formula  symmetry  system  theory  remark  result
interstitial Cu in amorphous HfO2  -  charge 0, mean over cells' lowest sites  HSE06 on r2SCAN geometries  not checked against measurements; a learned potential made the glass; charge or spin leaves the guest in some cells; the glass settled further in some cells  solution energy relative to an isolated Cu atom -0.68 eV
interstitial Nb in amorphous Ti37Al27C36  -  relaxed from the largest voids, mean over sites  DFT-r2SCAN  not checked against measurements; a learned potential made the glass  dissolution energy relative to bulk Nb 0.03 eV
NiAl  Pm-3m, No. 221  Fe_{Al} center, rich limits set by the pure elements or spontaneous vacancies, ignoring other compounds  optB86b-vdW on r2SCAN geometries  not checked against measurements  solution energy of Fe under Ni-rich conditions, relative to bulk Fe 0.18 eV; solution energy of Fe under Al-rich conditions, relative to bulk Fe 1.24 eV
Cs interstitial in hydrogenated amorphous silicon carbonitride (a-SiCN:H, 39 at.% H)  -  charge +1, Fermi level at mid-gap, mean over cells' lowest sites  HSE06 on r2SCAN geometries  not checked against measurements; the glass is a bond-switching model; the glass settled further in some cells  solution energy relative to an isolated Cs atom -1.39 eV
amorphous SiO2  -  one Cl2 molecule, at one cell's lowest site, centred 3.43 Å from the nearest atom of the undisturbed glass, closest contact Cl to O 2.90 Å  rev-vdW-DF2 on r2SCAN+rVV10 geometries  not checked against measurements; a learned potential made the glass  incorporation energy relative to the isolated gas species (negative if bound) -0.60 eV
one Zn interstitial in phosphorus-doped silica glass with one P per eight Si  -  charge +1, Fermi level at mid-gap, mean over cells' lowest sites  r2SCAN+rVV10 on r2SCAN geometries  not checked against measurements; the glass is a bond-switching model  dissolution energy relative to bulk Zn 1.51 eV; solution energy relative to an isolated Zn atom -0.17 eV
TiAl  P4/mmm, No. 123  F_{i} center, most stable site, F next to 1 Al and 4 Ti, F taken from HF with release of H2  PBEsol on rescaled r2SCAN geometries  not checked against measurements; run without spin, though r2SCAN would give the crystal moments  E_sol (no ZPE) 0.90 eV; energy of solution corrected for zero-point vibrations using r2SCAN frequencies 0.85 eV
Ti2N  P42/mnm, No. 136  Sn_{N} center  RPBE on r2SCAN geometries  not checked against measurements  defect formation energy of dissolved Sn, chemical potentials set by bulk Sn and N2 8.70 eV
RuAl  Pm-3m, No. 221  bound H–vacancy pair, with the vacancy on the Al site,, H next to 1 Ru and 1 Al, one Ru atom moved from its own site to a site of Al, including the vacancy's formation, H taken from H2 gas, removed Al referred to the pure element  r2SCAN+rVV10 on rescaled r2SCAN geometries  not checked against measurements  E_sol (no ZPE) 3.70 eV; energy of solution corrected for zero-point vibrations using r2SCAN frequencies 3.76 eV
NbC  Fm-3m, No. 225  Ru_{Nb} center, rich limits set by the pure elements or spontaneous vacancies, ignoring other compounds  optB86b-vdW on r2SCAN geometries  not checked against measurements  solution energy of Ru under Nb-rich conditions, relative to bulk Ru 2.04 eV; solution energy of Ru under C-rich conditions, relative to bulk Ru 1.92 eV
extra K atom in porous OSG (SiCOH) with CH3:Si = 2:3  -  charge +1, Fermi level at mid-gap, mean over cells' lowest sites  r2SCAN+rVV10 on r2SCAN geometries  not checked against measurements; the glass is a bond-switching model  dissolution energy relative to bulk K -1.90 eV; solution energy relative to an isolated K atom -2.82 eV
Al3Sc  Pm-3m, No. 221  Mg_{Al} center  optB86b-vdW on r2SCAN geometries  not checked against measurements  Mg impurity formation energy, referenced to bulk Mg and bulk Al 0.46 eV
NiSi  Pnma, No. 62  S_{i} center, most stable site, S takes a site of Ni and pushes that atom out, S next to 2 Ni and 4 Si, host Ni displaced off the lattice sites, S taken from H2S with release of H2  RPBE on rescaled r2SCAN geometries  not checked against measurements  E_sol (no ZPE) 3.68 eV; energy of solution corrected for zero-point vibrations using r2SCAN frequencies 3.60 eV
Zn interstitial defect in hydrogenated amorphous silicon nitride with excess Si (SiN:H, 13 at.% H)  -  charge +1, Fermi level at mid-gap, mean over cells' lowest sites  DD-PBE0 on r2SCAN geometries  not checked against measurements; the glass is a bond-switching model  solution energy relative to an isolated Zn atom 0.98 eV
Ta4N3  I4/mmm, No. 139  Ni_{i} center, an ordered alloy  optB86b-vdW on r2SCAN geometries  not checked against measurements  dissolution energy of Ni, referenced to bulk Ni 2.17 eV
amorphous phosphosilicate with a 1:8 phosphorus-to-silicon atom ratio (represented by Si32P4O74)  -  one Xe atom, at one cell's lowest site, centred 3.23 Å from the nearest atom of the undisturbed glass, closest contact Xe to O 3.30 Å  r2SCAN on r2SCAN+rVV10 geometries  not checked against measurements; the glass is a bond-switching model  incorporation energy relative to the isolated gas species (negative if bound) 0.09 eV